We ran r²SCAN on La8RhIn2 [C2/m] and found that its electrons per atom (filled shells, La 5d) is 2.3, its band centre from the Fermi level (filled shells, La 5d) is -1.33 eV, its electrons per atom (filled shells, La 4f) is 0.1, its band centre from the Fermi level (filled shells, La 4f) is -1.09 eV, its electrons per atom (filled shells, Rh 4d) is 8.2 and its band centre from the Fermi level (filled shells, Rh 4d) is -2.80 eV.
We ran r2SCAN+U on KFeMo2O8 [P-3m1] and found that its electrons per atom (filled shells, K 3p) is 6.0, its band centre from the valence band top (filled shells, K 3p) is -10.79 eV, its electrons per atom (filled shells, Fe 3d) is 5.5, its band centre from the valence band top (filled shells, Fe 3d) is -5.40 eV, its electrons per atom (filled shells, Mo 4d) is 3.4 and its band centre from the valence band top (filled shells, Mo 4d) is -3.43 eV.
We ran r²SCAN on Sc2Rh5GeSi2 [P4/mbm] and found that its electrons per atom (filled shells, Sc 3d) is 1.7, its band centre from the Fermi level (filled shells, Sc 3d) is -3.01 eV, its electrons per atom (filled shells, Rh 4d) is 8.4, its band centre from the Fermi level (filled shells, Rh 4d) is -3.37 eV, its electrons per atom (filled shells, Ge 4s) is 1.4 and its band centre from the Fermi level (filled shells, Ge 4s) is -9.54 eV.
We ran r²SCAN on Mg4RhCu [P4/mmm] and found that its electrons per atom (filled shells, Rh 4d) is 8.9, its band centre from the Fermi level (filled shells, Rh 4d) is -2.10 eV, its electrons per atom (filled shells, Cu 3d) is 9.9 and its band centre from the Fermi level (filled shells, Cu 3d) is -3.20 eV.
We ran r²SCAN on La2Rh3AgSn4 [P-4m2] and found that its electrons per atom (filled shells, La 5d) is 2.1, its band centre from the Fermi level (filled shells, La 5d) is -2.16 eV, its electrons per atom (filled shells, La 4f) is 0.2, its band centre from the Fermi level (filled shells, La 4f) is -1.54 eV, its electrons per atom (filled shells, Rh 4d) is 8.5 and its band centre from the Fermi level (filled shells, Rh 4d) is -2.23 eV.
We ran r2SCAN+rVV10 on Cs3RbK4I8 [R-3m] and found that its electrons per atom (filled shells, I 5p) is 5.7 and its band centre from the valence band top (filled shells, I 5p) is -0.48 eV.
When Sr2GeSe4 [P21] is calculated with r2SCAN+rVV10, the electrons per atom (filled shells, Ge 4s) is 1.3, the band centre from the valence band top (filled shells, Ge 4s) is -9.45 eV, the electrons per atom (filled shells, Ge 4p) is 2.3, the electrons per atom (filled shells, Se 4p) is 4.9 and the band centre from the valence band top (filled shells, Se 4p) is -1.77 eV.
When Zr2TiNi2 [Immm] is calculated with r²SCAN, the electrons per atom (filled shells, Zr 4d) is 3.1, the band centre from the Fermi level (filled shells, Zr 4d) is -1.81 eV, the electrons per atom (filled shells, Ti 3d) is 3.0, the band centre from the Fermi level (filled shells, Ti 3d) is -1.75 eV, the electrons per atom (filled shells, Ni 3d) is 8.8 and the band centre from the Fermi level (filled shells, Ni 3d) is -2.65 eV.
When ErCrO4(OH) [P21/c] is calculated with r²SCAN, the electrons per atom (filled shells, H 1s) is 0.3 and the band centre from the valence band top (filled shells, H 1s) is -5.16 eV.
When MnAu4In [P4/mmm] is calculated with r²SCAN, the electrons per atom (filled shells, In 5p) is 2.3 and the band centre from the Fermi level (filled shells, In 5p) is -4.43 eV.
When Ag2PdCr2O6 [C2/m] is calculated with r2SCAN+U, the electrons per atom (filled shells, Ag 4d) is 9.7, the band centre from the valence band top (filled shells, Ag 4d) is -2.97 eV, the electrons per atom (filled shells, Pd 4d) is 7.9, the band centre from the valence band top (filled shells, Pd 4d) is -4.16 eV, the electrons per atom (filled shells, Cr 3d) is 4.1 and the band centre from the valence band top (filled shells, Cr 3d) is -2.24 eV.
We ran r2SCAN+rVV10 on BaAgTeCl [P4/nmm] and found that its electrons per atom (filled shells, Ag 4d) is 9.9, its band centre from the valence band top (filled shells, Ag 4d) is -3.90 eV, its electrons per atom (filled shells, Ba 5p) is 6.0, its band centre from the valence band top (filled shells, Ba 5p) is -12.94 eV, its electrons per atom (filled shells, Te 5s) is 1.8 and its band centre from the valence band top (filled shells, Te 5s) is -10.68 eV.
When Ca2Ni3IrGe4 [P-4m2] is calculated with r²SCAN, the electrons per atom (filled shells, Ge 4p) is 3.2 and the band centre from the Fermi level (filled shells, Ge 4p) is -3.59 eV.
We ran r²SCAN on La4RhZn [F-43m] and found that its electrons per atom (filled shells, Zn 3d) is 10 and its band centre from the Fermi level (filled shells, Zn 3d) is -6.90 eV.
When Rb3Mn2PdCl9 [P-3m1] is calculated with r2SCAN+U+rVV10, the electrons per atom (filled shells, Cl 3p) is 5.6 and the band centre from the valence band top (filled shells, Cl 3p) is -2.26 eV.
We ran r²SCAN on WPd2 [Immm] and found that its electrons per atom (filled shells, W 5d) is 4.8, its band centre from the Fermi level (filled shells, W 5d) is -3.01 eV, its electrons per atom (filled shells, Pd 4d) is 9.1 and its band centre from the Fermi level (filled shells, Pd 4d) is -3.83 eV.
We ran r2SCAN+rVV10 on Rb3KAg2Sb2 [Pm] and found that its electrons per atom (filled shells, Rb 4p) is 6.0, its band centre from the valence band top (filled shells, Rb 4p) is -11.87 eV, its electrons per atom (filled shells, K 3p) is 6.0, its band centre from the valence band top (filled shells, K 3p) is -14.68 eV, its electrons per atom (filled shells, Ag 4d) is 9.9 and its band centre from the valence band top (filled shells, Ag 4d) is -3.85 eV.
We ran r2SCAN+U on MgCr7(SO4)12 [P1] and found that its electrons per atom (filled shells, Cr 3d) is 4.0, its band centre from the Fermi level (filled shells, Cr 3d) is -2.54 eV, its electrons per atom (filled shells, S 3p) is 1.2, its band centre from the Fermi level (filled shells, S 3p) is -6.85 eV, its electrons per atom (filled shells, O 2p) is 4.9 and its band centre from the Fermi level (filled shells, O 2p) is -3.58 eV.
We ran r2SCAN+rVV10 on C16H20CuMo6N6O22 [P-1] and found that its electrons per atom (filled shells, O 2p) is 4.8, its band centre from the valence band top (filled shells, O 2p) is -3.42 eV, its electrons per atom (filled shells, N 2p) is 3.2, its band centre from the valence band top (filled shells, N 2p) is -6.23 eV, its electrons per atom (filled shells, H 1s) is 0.5 and its band centre from the valence band top (filled shells, H 1s) is -7.03 eV.
When WMo3 [P4/mmm] is calculated with r²SCAN, the electrons per atom (filled shells, W 5d) is 4.8, the band centre from the Fermi level (filled shells, W 5d) is -3.10 eV, the electrons per atom (filled shells, Mo 4d) is 5.2 and the band centre from the Fermi level (filled shells, Mo 4d) is -3.00 eV.
We ran r²SCAN on Zr2RhAu3 [P4mm] and found that its electrons per atom (filled shells, Zr 4d) is 3.0, its band centre from the Fermi level (filled shells, Zr 4d) is -2.92 eV, its electrons per atom (filled shells, Rh 4d) is 8.4, its band centre from the Fermi level (filled shells, Rh 4d) is -2.22 eV, its electrons per atom (filled shells, Au 5d) is 9.5 and its band centre from the Fermi level (filled shells, Au 5d) is -5.30 eV.
We ran r²SCAN on Ba4GaAl3 [Pmm2] and found that its electrons per atom (filled shells, Ba 5p) is 6.0, its band centre from the Fermi level (filled shells, Ba 5p) is -14.15 eV, its electrons per atom (filled shells, Ga 4s) is 1.4, its band centre from the Fermi level (filled shells, Ga 4s) is -5.96 eV, its electrons per atom (filled shells, Ga 4p) is 3.0 and its band centre from the Fermi level (filled shells, Ga 4p) is -1.49 eV.
We ran r²SCAN on CaIr2Ga5 [Immm] and found that its electrons per atom (filled shells, Ir 5d) is 8.1, its band centre from the Fermi level (filled shells, Ir 5d) is -2.99 eV, its electrons per atom (filled shells, Ga 4s) is 1.1, its band centre from the Fermi level (filled shells, Ga 4s) is -6.70 eV, its electrons per atom (filled shells, Ga 4p) is 2.1 and its band centre from the Fermi level (filled shells, Ga 4p) is -3.84 eV.
When FeZnGe [Pmmm] is calculated with r²SCAN, the electrons per atom (filled shells, Fe 3d) is 7.0, the band centre from the Fermi level (filled shells, Fe 3d) is -2.30 eV, the electrons per atom (filled shells, Zn 3d) is 10, the band centre from the Fermi level (filled shells, Zn 3d) is -7.06 eV, the electrons per atom (filled shells, Ge 4s) is 1.5 and the band centre from the Fermi level (filled shells, Ge 4s) is -9.11 eV.
When SrMg2Pd2 [I4/mmm] is calculated with r²SCAN, the electrons per atom (filled shells, Pd 4d) is 9.7 and the band centre from the Fermi level (filled shells, Pd 4d) is -3.00 eV.
When RaHf(BO3)2 [R-3c] is calculated with r²SCAN, the electrons per atom (filled shells, Hf 5d) is 1.7, the band centre from the valence band top (filled shells, Hf 5d) is -3.97 eV, the electrons per atom (filled shells, B 2p) is 1.0, the band centre from the valence band top (filled shells, B 2p) is -4.60 eV, the electrons per atom (filled shells, O 2p) is 5.0 and the band centre from the valence band top (filled shells, O 2p) is -2.92 eV.
When LaAu4Ga [Cmcm] is calculated with r²SCAN, the electrons per atom (filled shells, Ga 4s) is 1.3, the band centre from the Fermi level (filled shells, Ga 4s) is -6.74 eV, the electrons per atom (filled shells, Ga 4p) is 2.4 and the band centre from the Fermi level (filled shells, Ga 4p) is -3.51 eV.
We ran r²SCAN on Ba4Sr2Ca3 [P-1] and found that its electrons per atom (filled shells, Ba 5p) is 6.0 and its band centre from the valence band top (filled shells, Ba 5p) is -14.56 eV.
We ran r²SCAN on TlAlW2O8 [P-3m1] and found that its electrons per atom (filled shells, Tl 6s) is 1.9, its band centre from the valence band top (filled shells, Tl 6s) is -1.62 eV, its electrons per atom (filled shells, Tl 6p) is 0.4, its band centre from the valence band top (filled shells, Tl 6p) is -2.42 eV, its electrons per atom (filled shells, Al 3p) is 0.6 and its band centre from the valence band top (filled shells, Al 3p) is -4.54 eV.
When Sc11Pt4Ga9 [Cmmm] is calculated with r²SCAN, the electrons per atom (filled shells, Sc 3d) is 1.9, the band centre from the Fermi level (filled shells, Sc 3d) is -2.26 eV, the electrons per atom (filled shells, Pt 5d) is 8.9, the band centre from the Fermi level (filled shells, Pt 5d) is -4.12 eV, the electrons per atom (filled shells, Ga 4s) is 1.2 and the band centre from the Fermi level (filled shells, Ga 4s) is -6.60 eV.
When Ca2Zn3Ga4Sn [P-4m2] is calculated with r²SCAN, the electrons per atom (filled shells, Zn 3d) is 9.9, the band centre from the Fermi level (filled shells, Zn 3d) is -7.79 eV, the electrons per atom (filled shells, Ga 4s) is 1.4, the band centre from the Fermi level (filled shells, Ga 4s) is -6.50 eV, the electrons per atom (filled shells, Ga 4p) is 2.9 and the band centre from the Fermi level (filled shells, Ga 4p) is -3.05 eV.
We ran r²SCAN on VMnIrGa [I-4m2] and found that its electrons per atom (filled shells, V 3d) is 3.9, its band centre from the Fermi level (filled shells, V 3d) is -2.12 eV, its electrons per atom (filled shells, Mn 3d) is 5.7, its band centre from the Fermi level (filled shells, Mn 3d) is -2.78 eV, its electrons per atom (filled shells, Ir 5d) is 8.0 and its band centre from the Fermi level (filled shells, Ir 5d) is -3.46 eV.